Calculated properties

With HSE06, we obtain for the (001) face of ZrTiSi (space group I4/mmm) (film thickness 22.0 Å) a DOS within ~0.2 eV of E_F of 0.763 states/eV per atom.

With r2SCAN+rVV10, we obtain for the (110) face of Ta8Cr (space group I4/mmm) (film thickness 6.9 Å) a DOS within ~0.2 eV of E_F of 1.242 states/eV per atom.

Calculations on the (001) face of SrBiAs (space group Cmcm) (film thickness 8.7 Å) with r2SCAN+D3(BJ)+SOC (remark: doubtful: the cells may differ in a second way, such as a distortion that only some of them made, so their differences needn't come from the stated change) yield a DOS within ~0.2 eV of E_F of 0.400 states/eV per atom.

With PBEsol, we obtain for the (311) face of fcc iridium (film thickness 3.5 Å) a DOS within ~0.2 eV of E_F of 1.612 states/eV per atom.

With HSE06, we obtain for the (001) face of Sc3Se2S (space group Immm) (film thickness 17.1 Å) a DOS within ~0.2 eV of E_F of 0.376 states/eV per atom.

With r2SCAN+SOC, we obtain for the (110) face of NbW2Mo4 (space group Fmmm) (film thickness 6.4 Å) a DOS within ~0.2 eV of E_F of 0.850 states/eV per atom.

With PBEsol, we obtain for TaCo3 (space group I4/mmm) a DOS within ~0.2 eV of E_F of 1.093 states/eV per atom, a mean magnitude of the group velocity on the Fermi surface of 2.435 10⁵ m/s, a spin polarisation in the vicinity of the Fermi level of -31.57 % and a largest atomic spin magnetic moment of 0.898 Bohr magnetons.

Calculations on Sr2Ca2Mg (space group I4/mmm) with r2SCAN yield a DOS within ~0.2 eV of E_F of 1.069 states/eV per atom.